Computed values

crystal & symmetry & system & theory & remark & result \\
\hline
Rb$_{24}$Pb$_{7}$MnF$_{48}$ (rubidium lead manganese fluoride) & #2 & - & r²SCAN & - & maximum local magnetic moment 2.44 Bohr magnetons; saturation magnetization 0.00 T; energy of the lowest non-ferromagnetic order relative to the ferromagnetic state -9 meV per magnetic atom \\
Sb$_{2}$Se$_{2}$S & #62 & - & an optimally tuned hybrid (PBE-based, with a spin-orbit correction) & - & excess of the minimum direct energy gap over E$_{g}$ as predicted by the optimally tuned hybrid 0.12 eV \\
Ca$_{4}$ZnO$_{5}$ (calcium zinc oxide) & #166 & - & r²SCAN+rVV10 & - & volume 12.7 Å3/atom \\
MnCo$_{5}$Ga$_{4}$ intermetallic & #166 & - & r²SCAN & the magnetic order is undecided & total magnetic moment per atom 0.00 Bohr magnetons per atom \\
MnNi14Al & P4/mmm & (100) surface & r²SCAN & - & surface formation energy 2.46 J/m^2 \\
Er$_{3}$CuAl$_{3}$Ge$_{2}$ (erbium copper aluminum germanide) & #189 & - & GGA-PBEsol & 4f levels left out & calculated electronic band gap 0.00 eV \\
BaGaBi$_{2}$ intermetallic & #15 & (0 1 0)-oriented surface & r²SCAN+rVV10 & - & work function 3.41 eV \\
Sr$_{3}$OTe$_{2}$ & #15 & - & r²SCAN & - & shear modulus G 21 GPa; elastic modulus (E) 52 GPa \\
Ag$_{3}$AsSe$_{4}$ & #31 & - & HSE06 & - & calculated smallest valence-to-conduction band separation at the same k-point 0.89 eV; calculated band-gap energy (incl. SOC) 0.85 eV \\
YMg16Al12 & I-43m & - & r²SCAN & - & ρ$_{calc}$ 2.32 g/cm³; signed distance to the hull of all other phases (positive above) 5 meV/atom; cohesive energy E$_{c}$ 2.65 eV/atom; DOS at E$_{F}$ 0.39 per eV per atom \\
La3Cu28NbO48 & P1 & - & r²SCAN+U & - & ρ$_{calc}$ 6.57 g/cm³; signed distance to the hull of all other phases (positive above) 130 meV/atom \\
BaMg12Cd3Te16 & I-43m & (211) surface & r²SCAN & perhaps lowered by a distortion & surface formation energy 0.47 J/m^2 \\
Ir$_{3}$Si$_{5}$ (iridium silicide) & #14 & Mn interstitial defect & r²SCAN, against HSE06's band edges & - & E$_{C}$ − E$_{D}$ 0.48 eV; acceptor level above the VBM 1.02 eV; deepest defect transition level, from the nearer of the VBM and CBM 0.70 eV \\
AlLiGeTe$_{4}$ & #82 & - & HSE06 & - & calculated smallest valence-to-conduction band separation at the same k-point 2.08 eV; calculated band-gap energy (incl. SOC) 1.08 eV \\
Tm$_{5}$Rh$_{2}$In$_{4}$ intermetallic & #55 & - & r²SCAN & - & formation enthalpy -0.81 eV/atom \\
HfNb2B4 & Immm & (112) surface & r²SCAN & - & surface formation energy 3.08 J/m^2 \\